* Hf5 S7 Se3 in P3m1, #156: PBE+D3(BJ) E_f -1.58 eV atom⁻¹
* Ga3 Sn5 in C2/m, #12, keeping the In5Ga3 lattice: GGA-PBE density of states at the Fermi energy 0.485 states/eV per atom
* Hf1 Lu1 N1 O2 in Pmma, #51: MACE-MPA-0 (machine-learned potential) lowest ω_opt(Γ) (< 0 if imaginary) -332.7 cm-1
* InScN2 in P3m1: HSE06+D3(BJ) calculated minimum vertical band gap 2.200 eV
* Mo1 S1 Se3 W1 in Cm, #8, +1.8% shear, axes [010] and [100]: PBE+D3(BJ) (remark: without LO-TO splitting) ω_max(Γ) 398 cm-1
* RuPt in P-6m2, -3% biaxial strain in the (11-20) plane: optB88-vdW average DOS within approximately ±0.2 eV of the Fermi level 1.326 states/eV per atom, average Fermi velocity 3.626 10⁵ m/s, strain energy Es 31.33 meV atom⁻¹, mean in-plane stress (negative in compression) -10.40 GPa
* paraelectric LiNbO3: HSE06@PBE calculated Eg 4.45 eV; vs experimental value: LiNbO3 (phase not stated): band gap = 4.19 eV (6 K, indirect, optical absorption)
* Bi1 Ge2 Sb3 Te8 in Cm, #8: GGA-PBE (remark: doubtful: it includes the strain energy of another functional's geometry) E_f 0.00 eV atom⁻¹
* TlScTe2 in R-3m: PET-OMat-S (machine-learned potential) E_f -0.94 eV atom⁻¹
* Al1 As3 In2 in Cc, #9, -2% (010) biaxial strain: HSE06@PBE calculated Eg 1.09 eV
* LaYAl2O6 in I-42m, +2% biaxial strain in the (100) plane: r²SCAN+D3(BJ) volume per atom 10.7 Å3/atom
* hexagonal La2O3 in P-3m1: GGA-PBEsol (remark: doubtful) hole effective mass (harmonic mean over directions) 1.976 m₀
* S4 Ta1 W1, freestanding sheet, εyy = +2.25%, other strain components zero, y in-plane and ⊥ shortest lattice vector: GGA-PBEsol electron work function 5.90 eV
* Pt1 S3 Se1 Sn1 in P3m1, #156, -0.8% (0001) biaxial strain: PBE+D3(BJ) lattice constant a 3.618 Å, cell length c 11.13 Å, density 6.431 g/cm3, average distance from each atom to its closest neighbor 2.504 Å, minimum first-shell coordination distance d_min of S 2.403 Å, maximum distance from S to its first-shell neighbors 2.574 Å
* C3 Si7 in Imm2, #44, at p = 16 GPa: GGA-PBE average DOS within approximately ±0.2 eV of the Fermi level 0.257 states/eV per atom
* Al3 As1 P2 in C222_1, #20: PET-MAD-S 1.6 (machine-learned potential) volume per atom 21.3 Å3/atom
* YNbO4 in P-4m2: DFT-LDA calculated minimum vertical band gap 1.941 eV; vs experimental value: YNbO4 (C2/c): band gap = 4.1 eV
* Ge2 Si2 Ta1 W1 in Amm2, #38: PET-OMat-S (machine-learned potential) compression modulus 170 GPa
* Al1 As2 In2 N1 in I-4m2, #119: PET-MAD-S 1.6 (machine-learned potential) compression modulus 79 GPa
* Al3 Ga1 N4 in Pm-3m, #221: MACE-MPA-0+D3(BJ) (machine-learned potential) volume per atom 8.5 Å3/atom
* Al1 N1 in P6_3/mmc, #194, NiAs-type starting geometry: r²SCAN (remark: doubtful: it includes the strain energy of another functional's geometry) ΔE relative to the WZ phase 326.1 meV atom⁻¹
* As1 Br1 Cu1 Ga1 in I2_12_12_1, #24, uniaxial [100] strain of -1.5%: PET-OMAD-S+D3(BJ) (machine-learned potential) strain energy Es 0.568 meV atom⁻¹, uniaxial stress (+ tensile, − compressive) -0.544 GPa
* Bi1 Mn1 O3 in R3, #146: r²SCAN (remark: not the ground state) largest single-site spin moment (m_max) 3.959 Bohr magnetons; vs experimental value: Bi1 Mn1 O3 (monoclinic perovskite, C2): ordered moment = 3.2 μB (for Mn, 20 K, neutron powder diffraction)
* rock-salt HfC in Fm-3m, #225, at p = 5 GPa: MACE-MPA-0 (machine-learned potential) volume per atom 12.4 Å3/atom
* In4AlP2Sb3 in Imm2, +0.5% biaxial strain in the (001) plane: MACE-MPA-0 (machine-learned potential) strain energy Es 0.266 meV atom⁻¹, mean in-plane stress (negative in compression) 0.280 GPa
* rock-salt ZrN: vdW-DF-cx average DOS within approximately ±0.2 eV of the Fermi level 0.326 states/eV per atom, average Fermi velocity 10.44 10⁵ m/s
* Br1 N1 Tc1 in P-6m2, #187: HSE calculated Eg 0.00 eV
* Pd1 Se6 Ta2, freestanding sheet, uniaxially strained in-plane by +0.8%, normal to a shortest lattice vector: GGA-PBEsol transverse in-plane strain ε_trans -0.103 %
* B1 Ba1 Ga1 H2 O3 in P6_3/m, #176, keeping the BaGaBO3F2 lattice: GGA-PBEsol calculated Eg 3.31 eV
* 8H-SiC in P6_3mc, #186, ε = -4.5% along [0001], all other strain components zero: DFT-LDA electron effective mass 0.38 m₀; vs experimental value: unstrained SiC (α, wurtzite, P63mc): electron mass = 0.6 m_e
* Co2 Dy2 Fe15 in R-3m, #166: GGA-PBE lattice constant a 8.388 Å, cell length c 12.47 Å
* Al2PSb in R3m, at 4 GPa: r²SCAN volume per atom 23.5 Å3/atom